Sr$_2$ZrRuO$_6$ (No. 123) by PW91 (remark: not the ground state) => density of states within about 0.2 eV of the Fermi level 0.357 states/eV per atom, spin polarisation near the Fermi level -1.90 %, largest spin moment on one atom 0.956 μB